DFT results

Calculations on Ru(0001), with a quarter layer of O in hcp hollows (2×2) with r2SCAN+rVV10 yield a work function of 5.3 eV. With RPBE//rev-vdW-DF2, we obtain for the (0001) face of NbSi$_{2}$ [No. 181] (remark: not checked against measurements) a work function of 4.0 eV. In experiments on NbSi2 (P6222), the work function is 4.19 eV (298 K).